Computed values

- L12 TiPt3 (space group Pm-3m), (111) slab, 13.5 Å thick: MEAM (force field) surface energy 2.22 J/m2
- tetragonal zirconium trialuminide, (100) slab, 4.0 Å thick: GGA-PBE (remark: doubtful: it includes the strain energy of another functional's geometry) surface energy 1.69 J/m2
- AlB2P3 (space group Cmc21), (110) surface, 15.5 Å film: r2SCAN+D4 (remark: doubtful: it includes the strain energy of another functional's geometry) surface energy 1.40 J/m2
- In2GaAsSb2 (space group Imm2), (010) surface, 6.6 Å film: MACE-MPA-0 (machine-learned potential) surface energy 0.39 J/m2